Compound & Case & Method & Co(center)–P(ligand) distance [Å] & Smallest ∠(P–Co–P) [deg] & Largest phosphorus–cobalt–phosphorus bond angle [deg] \\
\hline
gaseous Co(PF3)3⁺ & triplet, cation of: tris(trifluorophosphine)cobalt & ωB97X-D3(BJ) & 2.264 & 101 & 102 \\